First-principles data

crystal  symmetry  system  theory  remark  formation energy from the elements [eV per atom]  experimental value
IrCo2  No. 227  -  LDA  -  0.17  -
Y2ZrO2  I4/mmm  -  LDA  -  -2.20  -
In4GaN4Bi  No. 160  -  SevenNet-0 (machine-learned potential)  -  0.09  -
La12NiAuIn4  No. 189  -  PET-OMat-S (machine-learned potential)  -  -0.39  -
CoAgSb6  No. 148  -  PET-OMat-S (machine-learned potential)  -  0.08  -
HfZrSnS6  No. 156  -  r2SCAN  -  -1.01  -
Ca5Au4Mg  P4/mmm  -  r2SCAN  -  -0.68  -
HgMg7S6Se2  No. 156  -  r2SCAN  -  -1.42  -
MnFe4Pt2Ni  No. 6  -  r2SCAN  -  -0.22  -
Fe4As3PSe4  No. 1  P1 order with 40% unlike pairs  HSE06  -  -0.05  -
Co2Ag3Ru3  No. 38  -  MACE-MPA-0 (machine-learned potential)  doubtful: it relaxed to a cell whose proportions differ from the given one's by over 8%  0.45  -
Pb3Sn3S2Te4  No. 99  -  r2SCAN  -  -0.39  -
VW4S6Se4  P3m1  -  r²SCAN+rVV10  doubtful: it includes the strain energy of another functional's geometry  -0.61  -
Na2AgAsS4  No. 82  -  LDA  -  -0.66  -
Fe8GaGe2  Immm  -  r2SCAN  -  0.00  -
Sn2CuTe2F2  No. 115  -  LDA  doubtful: it includes the strain energy of another functional's geometry  -0.96  -
PbAg2AlSe4  No. 23  -  PBEsol  -  -0.38  -
Hg3Zn2Te5  No. 166  -  PET-OMAD-S (machine-learned potential)  -  -0.10  -
LiGa3As2Se2  No. 115  -  SCAN  doubtful: it includes the strain energy of another functional's geometry  -0.68  -
TaW4MoAs6  P3m1  -  r2SCAN  -  0.41  -
Cu2GaAlO4  No. 164  -  PBEsol  -  -1.77  -
Fe9Co2Pt  No. 123  -  HSE06  doubtful: it includes the strain energy of another functional's geometry  -0.23  -
ZnGaF5  No. 71  -  LDA  doubtful: it includes the strain energy of another functional's geometry  -2.61  -
Mg5MnS6  C2/m  -  PBEsol  -  -1.31  -
PtPdAuGa  No. 99  -  optB86b-vdW  -  -0.40  -
silver gallium disulfide  No. 156  -  PBEsol  -  -0.42  AgGaS2 (I-42d): formation enthalpy = -302.8 kJ/mol (298 K, EMF)
MgZr2Mo  No. 123  -  PET-OMat-S (machine-learned potential)  -  -0.01  -
CdHg2S2Se  No. 5  -  r²SCAN+rVV10  -  -0.41  -
ScRuZn5  P4/mmm  -  rMS-RPBEl  -  -0.10  -
Zr2GeSiO8  No. 82  -  WC  doubtful: it includes the strain energy of another functional's geometry  -2.89  -
SrPtSn2Ge  I4mm  -  r²SCAN+rVV10  -  -0.68  -
CsCdTlP2  No. 12  -  r2SCAN  -  -0.23  -